Computed values

Within DFT-r2SCAN, ScAl3 (space group Pm-3m) (L12 structure, P = 8 GPa held constant, [100] uniaxial tension, other stresses relaxed, stress and strain zeroed at the hydrostatic state) is found to have a volume change at 1% tensile strain of 0.6 %, a volume change at 2.5% tensile strain of 1.6 %, a volume change at 5% tensile strain of 3.2 %, a volume change at 7.5% tensile strain of 4.9 %, a volume change at 10% tensile strain of 6.5 % and a volume change at 12.5% tensile strain of 8.1 %.